First-principles data

At the r2SCAN+rVV10 level, AsH2Rb [C2] shows a magnetic moment of 0.00 μB/atom.
At the r2SCAN meta-GGA level, Li7Mo2NiO10 [P-1] (remark: the magnetic order is undecided) shows a magnetic moment of 0.10 μB/atom.
At the r2SCAN meta-GGA level, ordered Hf0.75Zr0.25H [Cmmm] shows a magnetic moment of 0.00 μB/atom.
At the r2SCAN meta-GGA level, MgGa2Te4 [I-4] shows a magnetic moment of 0.00 μB/atom.
At the r2SCAN+rVV10 level, chromium disulfide (CrS2) [P42/mnm] shows a magnetic moment of 0.67 μB/atom.
According to r2SCAN meta-GGA, B2UW [Pnma] has a magnetic moment of 0.00 μB/atom.
According to r2SCAN meta-GGA, Cs2F5Lu [Cm] has a magnetic moment of 0.00 μB/atom.
At the r2SCAN+U level, beta2-F6Na2U shows a magnetic moment of 0.00 μB/atom.
At the r2SCAN meta-GGA level, CNNaO [R-3c] shows a magnetic moment of 0.00 μB/atom.
At the r2SCAN meta-GGA level, F12K2OZr3 [R-3m] shows a magnetic moment of 0.00 μB/atom.
According to r2SCAN+rVV10, RaAuH2 [I4/mcm] has a magnetic moment of 0.00 μB/atom.
At the r2SCAN meta-GGA level, PaRe2 [I41/amd] shows a magnetic moment of 0.00 μB/atom.
According to r2SCAN meta-GGA, HgLi2O4Si [I-42m] has a magnetic moment of 0.00 μB/atom.
At the r2SCAN+rVV10 level, Br4NbO2V [C2] shows a magnetic moment of 0.00 μB/atom.
At the HSE06+D3 level, SSeSr [Ima2] shows a magnetic moment of 0.00 μB/atom.
At the r2SCAN meta-GGA level, AgCaS3Y [R3m] shows a magnetic moment of 0.00 μB/atom.
At the optB86b-vdW level, cubic BaF2 [Fm-3m] shows a magnetic moment of 0.00 μB/atom.
At the r2SCAN meta-GGA level, AuNa2 [Pnma] shows a magnetic moment of 0.00 μB/atom.
According to r2SCAN+rVV10, Au4CaCd2 [I4/mmm] has a magnetic moment of 0.00 μB/atom.
At the r2SCAN+rVV10 level, Na2P2S6Tl2 [C2/m] shows a magnetic moment of 0.00 μB/atom.
At the r2SCAN meta-GGA level, Cr2La3N6 [I4/mmm] shows a magnetic moment of 0.00 μB/atom.
According to r2SCAN meta-GGA, CsInO2 [P63/mmc] has a magnetic moment of 0.00 μB/atom.
At the vdW-DF3-opt2 level, yttrium oxyiodide (YOI) [P4/nmm] shows a magnetic moment of 0.00 μB/atom.
According to vdW-DF3-opt2, Ge3PbTe4 [R3m] has a magnetic moment of 0.00 μB/atom.
According to r2SCAN meta-GGA, Au2Li [I4/mmm] has a magnetic moment of 0.00 μB/atom.
At the HSE06 hybrid DFT level, As3BrZn2 [C2/c] shows a magnetic moment of 0.00 μB/atom.
At the r2SCAN meta-GGA level, Mo6NaS2Se6 [R-3] (remark: the magnetic order is undecided) shows a magnetic moment of 0.06 μB/atom.
According to r2SCAN meta-GGA, CaSe4Y2 [I-42d] has a magnetic moment of 0.00 μB/atom.
According to r2SCAN+rVV10, BaRuC [P42/mmc] (remark: the magnetic order is undecided) has a magnetic moment of 0.09 μB/atom.
According to HSE06 hybrid DFT, magnesium orthogermanate (Mg2GeO4) [P4122] has a magnetic moment of 0.00 μB/atom.
At the GGA-PBEsol level, Na2CaPbO4 [P2/m] shows a magnetic moment of 0.00 μB/atom.
According to r2SCAN meta-GGA, double perovskite CrMoO6Sr2 [Fm-3m] has a magnetic moment of 0.20 μB/atom.